Simulation summary

compound; system; functional; remark; quadrupole coupling C_Q of ⁶⁷Zn [MHz]
reduced-density amorphous InGaZnO4 (ρ = 5.53 g cm⁻³); "Zn atom (bonded to 4 O; 3.48 Å from the defect) at an O vacancy (charge +2; the missing O was bonded to 1 In, 2 Ga and 1 Zn; nearest metals In at 2.4 Å, Ga at 2.5 Å, Zn at 2.5 Å, Ga at 2.7 Å and Ga at 3.3 Å)"; LAK on r²SCAN geometries; "such values missed their lab check; a learned potential made the glass"; 30.6